Simulation summary

FeNi$_4$Pd$_3$ [I4/mmm] by GGA-PBEsol => net magnetization 0.80 μB per atom
C15 Cr$_2$Nb [Fd-3m], +2% strain applied along the [110] axis by r²SCAN => electronic density of states near the Fermi level (within about 0.2 eV) 1.007 states/eV per atom, E$_{strained}$ − E$_{unstrained}$ 2.674 meV per atom, tension-positive uniaxial stress 3.341 GPa
AlAsIn$_4$P$_4$ [R3m], -1% biaxial strain parallel to (11-20) by HSE => calculated minimum direct band gap 1.405 eV, E$_{strained}$ − E$_{unstrained}$ 2.266 meV per atom, mean biaxial stress (tension positive) -1.444 GPa
CrCu$_2$GeSe$_4$ [Pmn2$_1$] by r²SCAN => atomic volume 22.2 Å^3/atom
Co$_2$Ni$_3$Pd [P2/m] by OFR2 => net magnetization 0.98 μB per atom
HfS$_7$SeSn$_3$ [R3m] by HSE => calculated band gap E$_g$ 1.47 eV
Al$_4$GaP$_5$ [I-4] by GFN1-xTB (tight binding) => minimum optical phonon frequency ω$_{min}$ at the Γ point (imaginary modes negative) 117.0 1/cm
titanium orthosilicate (TiSiO$_4$) [I4$_1$/a], +1.5% strain applied along the [110] axis by QSGW => calculated band gap E$_g$ 5.09 eV
Sn2TiTe2Se4 [C2/m], -2% biaxial strain in the (001) plane by r2SCAN+rVV10 => d$_{max}$ from Sn to its first coordination shell 2.890 angstrom, strain perpendicular to the (001) plane 3.555 %
Ge$_2$Si$_{13}$Sn [P-42m] by SG4 => elastic modulus C$_{44}$ 66.58 GPa, ν$_H$ 0.242, hardness (Vickers, empirical estimate) 8.325 GPa, longitudinal wave velocity of the polycrystalline aggregate 7.198 km s⁻¹, transverse wave speed c$_T$ in a polycrystalline solid 4.201 km s⁻¹, Θ$_D$ (elastic) 503.6 K
Al$_2$As$_2$GaInSb$_2$ [Cm] by r²SCAN => threshold energy for strong absorption (10 per micrometer) 2.196 eV, reflectance at 589 nm 36.27 %, refractive index n (λ = 589 nm) 3.991, refractive index n (λ = 193 nm) 1.078, absorption index k at 193 nm 2.459
CdF$_4$Sr [I4$_1$/a] by optB88-vdW => calculated minimum direct band gap 4.415 eV